Computed values

When atomic O on CH2CHCH2-precovered Rh(111) (3.0 CH2CHCH2/nm²) (in-plane cell area 1.01 nm²) is calculated with rev-vdW-DF2, the closest O(ads)–Rh(surf) contact is 2.00 Å.